Calculated properties

TiSn$_{4}$S$_{5}$Se$_{5}$, neutral point defect S$_{\mathrm{Se}}$ (site 5 of 5) in a sheet, 30-atom cell by PBEsol (remark: doubtful: it relaxed to a cell whose proportions differ from the given one's by over 8%) -> EA 5.72 eV